Calculated properties

Within r²SCAN+rVV10, C<sub>9</sub>H<sub>6</sub>Cl<sub>4</sub>N<sub>4</sub>O<sub>2</sub> (space group P-1) is found to have an average C Bader charge of 0.65 e, an average H Bader charge of 0.43 e, an average O Bader charge of -1.20 e, an average N Bader charge of -1.32 e and an average Cl Bader charge of -0.20 e.
Al<sub>2</sub>GaPd<sub>5</sub> (space group Pbam) was studied in r2SCAN, where its theoretical E<sub>g</sub> equals 0.0 eV.
Within r²SCAN+rVV10, Ga<sub>4</sub>SiSe<sub>7</sub> (space group Pc) is found to have a first-neighbor distance r(Ga–Se) of 2.34 Å and a first-neighbor distance r(Si–Se) of 2.50 Å.
Within r²SCAN+rVV10, Li<sub>2</sub>Rb<sub>2</sub>P<sub>2</sub>S<sub>6</sub> (space group C2/m) is found to have a b-axis hole effective mass of 0.64 m_0, an effective hole mass 23° away from the [10−1] direction of 2.0 m_0 and an effective hole mass 7° away from the [101] direction of 4.9 m_0.
Within r²SCAN + spin-orbit coupling, U<sub>2</sub>AcCs<sub>3</sub>S<sub>9</sub> (space group P-3m1) is found to have an E<sub>g</sub> (r2SCAN+SOC) of 0.47 eV.
C<sub>14</sub>H<sub>14</sub>BrNO (space group P-1) was studied in r²SCAN+rVV10, where its size of the N NMR quadrupolar coupling C<sub>Q</sub> equals 1.10 MHz, its max. NQR freq. (N) equals 0.901 MHz, its main component V<sub>zz</sub> of the EFG tensor at Br equals -3.64 ×10²¹ V/m², its Br-site field-gradient asymmetry parameter equals 0.94, its size of the Br NMR quadrupolar coupling C<sub>Q</sub> equals 27.2 MHz and its max. NQR freq. (Br) equals 15.4 MHz.
BaNa<sub>2</sub>SiS<sub>4</sub> (space group I-42m) was studied in HSE06, where its theoretical lowest direct bandgap equals 3.98 eV and its theoretical band gap including spin-orbit coupling equals 3.98 eV.
Hg2SnBr8 (space group C2/m) was studied in r²SCAN+rVV10, where its ΔE<sub>f</sub> equals -0.6 eV per atom.
Within r2SCAN, PdNiLa (space group P-6m2) is found to have an interband part of Im ε(ω) at a photon energy of 3 eV of 14 and an interband part of Im ε(ω) at a photon energy of 5 eV of 7.4.
BiS<sub>2</sub>H (space group Pnma) was studied in r²SCAN + spin-orbit coupling, where its E<sub>g</sub> (r2SCAN+SOC) equals 1.29 eV.
Sr8InAl2 (space group Immm) was studied in r2SCAN, where its main component V<sub>zz</sub> of the EFG tensor at In equals -2.14 ×10²¹ V/m², its In-site field-gradient asymmetry parameter equals 0.60, its size of the In NMR quadrupolar coupling C<sub>Q</sub> equals 39.9 MHz, its max. NQR freq. (In) equals 6.45 MHz, its main component V<sub>zz</sub> of the EFG tensor at Al equals 1.10 ×10²¹ V/m² and its Al-site field-gradient asymmetry parameter equals 0.82.
Th<sub>2</sub>YB<sub>6</sub>C<sub>3</sub> (space group P6/mmm) was studied in r2SCAN, where its number of 2p electrons per boron atom in filled states equals 2.3, its boron 2p band centre (filled states only, Fermi level at zero) equals -4.71 eV, its number of 2p electrons per carbon atom in filled states equals 3.2 and its carbon 2p band centre (filled states only, Fermi level at zero) equals -4.98 eV.
CuNi<sub>9</sub>Cr<sub>2</sub> (space group P4/mmm) was studied in r2SCAN, where its size of the Cu NMR quadrupolar coupling C<sub>Q</sub> equals 2.69 MHz and its max. NQR freq. (Cu) equals 1.35 MHz.
Within r2SCAN, CaHfAs<sub>2</sub>O<sub>8</sub> (space group I-4m2) is found to have a size of the Hf NMR quadrupolar coupling C<sub>Q</sub> of 780 MHz and a max. NQR freq. (Hf) of 167 MHz.
Ta<sub>5</sub>HfC<sub>6</sub> (space group C2/m) was studied in r2SCAN, where its N_5d(E<sub>F</sub>) of Hf in states/(eV·Hf atom) equals 0.25, its N_5d(E<sub>F</sub>) of Ta in states/(eV·Ta atom) equals 0.44 and its N_2p(E<sub>F</sub>) of C in states/(eV·C atom) equals 0.15.
AuMgLaGe<sub>2</sub> (space group I-4m2) was studied in r2SCAN, where its main component V<sub>zz</sub> of the EFG tensor at La equals 3.86 ×10²¹ V/m², its La-site field-gradient asymmetry parameter equals 0.00, its size of the La NMR quadrupolar coupling C<sub>Q</sub> equals 19.2 MHz, its max. NQR freq. (La) equals 4.12 MHz, its main component V<sub>zz</sub> of the EFG tensor at Mg equals -0.82 ×10²¹ V/m² and its Mg-site field-gradient asymmetry parameter equals 0.00.